Computed values

Calculations on Sc₅As₂Te₂ [Cmce] with r2SCAN meta-GGA yield a log moment slope with log volume of 4.22 and a hydrostatic bulk modulus of 70.5 GPa.
With r2SCAN+U, we obtain for SrLa₂Cr₂O₇ [I4/mmm] a shear modulus of 94.5 GPa, a Young's modulus of 239 GPa, a Poisson ratio of 0.26, a density of 6.32 g/cm³, a hydrostatic bulk modulus of 168 GPa and a universal anisotropy index of 0.08.